Simulation summary

polar o-phase of ZrO<sub>2</sub> (Pca2₁), (111) growth plane, -2% biaxial strain by r²SCAN+rVV10 → effective coordination number of Zr 6.8, average bond distance of Zr to its bonded neighbors 2.133 angstrom, effective coordination number of O 3.4, average bond distance of O to its bonded neighbors 2.131 angstrom